DFT results

We ran r2SCAN+rVV10 on a B atom (in a molecule with no bond to the surface; bonded to 3 N) of intact adsorbed B(NMe2)3 on SiO2(101) (α-cristobalite, single SiOH: 4.9 nm⁻²) (coverage 0.61 per nm²) and found that its d_min(B–N) is 1.44 Å, its length of the longest boron–nitrogen bond is 1.46 Å and its height along the surface normal, measured from the adsorbate-free slab's topmost heavy atom is 2.4 Å.